Q: What does GGA-PBEsol give for InPdNi3Gd in R3m (remark: doubtful: the cell and its end members may not have kept one structure)?
A: The excess enthalpy over a mechanical mixture of F-43m GdNi4In and F-43m GdPd4In is 5.962 meV atom⁻¹.